When zinc blende SiGe in F$\bar{4}$3m is calculated with r2SCAN meta-GGA, the cell volume per atom is 21.3 Å^3/atom.
When Pt2NiCuAl5 in P3m1 (+1.5% uniaxial strain along [0001], other dimensions held) is calculated with PET-MAD-S 1.6 (machine-learned potential), the strain energy per atom is 1.865 meV/atom and the uniaxial stress σ (positive in tension) is 2.434 GPa.
When Cu$_2$Fe$_2$AsSb in P4mm is calculated with DFT-LDA, the magnetization M is 0.70 μB/atom.
We ran rev-vdW-DF2 on GeGa$_2$Te$_4$ in R3m and found that its density of electronic states g(E) within roughly 0.2 eV on either side of the Fermi level is 0.298 states/eV per atom.
When a sheet of CdSeMoO6 is calculated with DFT-LDA, the ionisation energy is 8.71 eV.
When Heusler Co$_2$MnGa is calculated with GGA-PBEsol, the elastic stiffness coefficient c$_{12}$ is 191.0 GPa, the elastic stiffness coefficient c$_{44}$ is 161.2 GPa, the largest on-site spin moment is 2.575 μB, the Poisson's ratio (Voigt–Reuss–Hill average) is 0.310, the polycrystalline longitudinal sound velocity is 6.207 km/s and the v$_t$ (polycrystal) is 3.256 km/s. In experiments on it, the ordered moment is 3 μB (L21, for Mn).
We ran GGA-PBE on Pb$_4$S$_2$SeTe in Cmmm (-1% uniaxial strain along [010]) and found that its strain energy per atom is 1.149 meV/atom and its uniaxial stress σ (positive in tension) is -1.232 GPa.
When Au$_4$PO$_4$I in C2/m is calculated with GGA-PBE, the density of electronic states g(E) within roughly 0.2 eV on either side of the Fermi level is 0.495 states/eV per atom.